Calculated properties

* Zn2Pd9V (P4/mmm): r2SCAN with spin–orbit coupling orbital moments (spins along c, V) 0.021 μB, orbital moments (spins along a, V) 0.018 μB